First-principles data

[PET-OMat corrected by r2SCAN+rVV10, by classical dynamics] Na3Dy5Cl18 (P3), element: Na, temperature: 600, vacancies: 2 (remark: an upper limit): log10 of the Na tracer diffusion coefficient (or its upper bound) at 600 K with 2% Na vacancies, from MD with a DFT-corrected potential = -5.03 cm²/s, logarithm of the sodium ion conductivity (or its upper limit) at 600 K with 2% vacancies on the sodium sublattice = -0.21 log₁₀ of S/cm